Simulation summary

Task: estimate the VASP (PBEsol, Makov-Payne) result for isolated zirconium in 2-nm-thick HfO2 atop 1.6-nm-thick SiO2.
Answer: E_b 0.000 eV, common logarithm of the drift in threshold voltage in mV -0.676, log₁₀ J_G (A cm⁻²) -4.15 and log10 of the random telegraph noise in µV 1.81